Calculated properties

compound; symmetry; method; remark; magnetic moment [μB/atom]
rubidium hexafluorostannate(IV) (Rb2SnF6); Fm-3m, #225; r²SCAN; -; 0.00
KLiO; P63/mmc; B3LYP; -; 0.00
Zr2ScN3; I4/mmm, #139; r²SCAN; -; 0.00
AlBe3Pd4; Im-3m, #229; r²SCAN; -; 0.00
TbTl7; Fm-3m; r²SCAN; 4f moments left out; 0.00
CuLi2KF5; Amm2, #38; r²SCAN; -; 0.00
HfCuGeP; P4/nmm; r²SCAN; -; 0.00
SrHfS3; Cmcm; r²SCAN+rVV10; -; 0.00
AlPt3; R-3c, #167; r²SCAN; -; 0.00
Y4NiCu3Si4; Pmm2; r²SCAN; -; 0.00
lithium ruthenate (Li2RuO3); C2/m, #12; r²SCAN; the magnetic order is undecided; 0.33
MgPd2In; Fm-3m; r²SCAN; -; 0.00
Al2MgTe4; R-3m, #166; r²SCAN+rVV10; -; 0.00
Ca2O2F2; P-3m1, #164; r²SCAN; -; 0.00
ReW2Rb5O12; P2_1/m, #11; r²SCAN; -; 0.00
ZnCu5BaP2; P4/mmm, #123; r²SCAN; -; 0.00
SmThN2Cl; P3m1; r²SCAN; 4f moments left out; 0.00
GeTeS; I2_12_12_1, #24; r²SCAN+rVV10; -; 0.00
AlTlSe2; I4/mcm, #140; r²SCAN; -; 0.00
MgLi2GeS4; P-42m, #111; r²SCAN; -; 0.00
Ba2GeSiO6; Cm; r²SCAN+rVV10; -; 0.00
sodium tetrachloroberyllate (Na2BeCl4); Pmn2_1, #31; r²SCAN; -; 0.00
RbY3Zn4Te2; R3m; r²SCAN; -; 0.00
MgCdS2; P-4m2; HSE06+D3; -; 0.00